DFT results

Crystal & Space group & Theory & Result \\
\hline
Na₃Nb₃O₆(BO₃)₂ & P31m, no. 157 & G₀W₀@r2SCAN & offset of the lowest direct bandgap above the fundamental bandgap in one-shot GW before excitonic corrections 0.19 eV \\
ThSnOS₂ & P4/nmm, no. 129 & r2SCAN+rVV10 & magnetic moment per atom 0.00 μ_B/atom \\
Yb₂Al₃Si₃ & Amm2, no. 38 & r2SCAN & volumetric mass density 5.66 g/cm3; energy relative to competing phases 67 meV per atom; cohesive energy Ec 4.00 eV/atom; electronic density of states at the Fermi level N(EF) 0.46 per eV per atom \\
A-site-ordered perovskite YCu₃Fe₄O₁₂ & - & r2SCAN & maximum atomic magnetic moment μ_max 3.35 μ_B; magnetization 0.84 T; absolute value of the spin polarization at EF 83 % \\
Lu₃PdAl₅ & P6̄2m, no. 189 & r2SCAN & energy relative to competing phases -22 meV per atom; electronic density of states at the Fermi level N(EF) 0.27 per eV per atom \\
NiAs-type nickel(II) telluride & P6₃/mmc, no. 194 & PBE & magnetic moment per atom 0.00 μ_B/atom \\
As2O2Cl6 & P21/c & r2SCAN+D4 & magnetic moment per atom 0.00 μ_B/atom \\
ZrBrCl & R3m, no. 160 & r2SCAN+rVV10 & volume per atom 23.1 Å3/atom \\
ScAl2BC & P63/mmc & r2SCAN & volume per atom 13.5 Å3/atom \\
Ca₃Ru₂Ga₂Si₄ & Immm, no. 71 & r2SCAN & compression modulus 92 GPa \\
YbHgF₄ & I4₁/amd, no. 141 & PBE & theoretical electronic band gap 0.00 eV \\
LiMnFe2O4 & P1 & r2SCAN+U & volume per atom 9.8 Å3/atom \\